formula; system; method; remark; result
amorphous form of In2O3; In atom (bonded to 6 O at 2.01 to 2.60 Å), defect-free, quenched sample 5; DFT (r2SCAN); "such values missed their lab check, which had only other elements; a learned potential made the glass"; "indium-115 quadrupolar coupling C_Q -390 MHz; η (EFG) 0.32"
gaseous AlMe2(dmp); name: (3-dimethylaminopropyl)dimethylaluminium; binary-encounter-Bethe (BEB) theory on G0W0 levels//ωB97X-D3(BJ); not checked against measurements; "total electron-impact ionization cross section Q_ion(70 eV) 27.1 Å²; total electron-impact ionization cross section Q_ion(100 eV) 26.0 Å²; total electron-impact ionization cross section Q_ion(200 eV) 20.2 Å²; total electron-impact ionization cross section Q_ion(500 eV) 11.6 Å²; total electron-impact ionization cross section Q_ion(1000 eV) 7.01 Å²"
m-HfO2; nearest-neighbor Nb_Hf–Y_Hf pair, charge +1, spin 1/2, about C1 symmetry, nucleus: O with 2 Hf at 2.14 to 2.16 Å and 1 Y at 2.37 Å, with the most spin; hybrid DFT (HSE06); -; "a_iso(¹⁷O) -44.1 MHz; ¹⁷O anisotropic hfi parameter (A∥ − a)/2 -119 MHz; e²qQ/h for ¹⁷O -14.3 MHz; quadrupole asymmetry parameter 0.29; Voronoi spin population of the atom 0.802 electrons; local s-channel spin population (PAW-sphere projection) 0.011 electrons"
an O vacancy with added H and F near the interface of amorphous SiO2 on amorphous InGaZnO4; 0.3 Å into the amorphous SiO2 from interface 1; HISS; "one site in one model; not checked against measurements"; dissociation energy into a free H atom plus a free F atom, Fermi level at the CBM of amorphous InGaZnO4 8.57 eV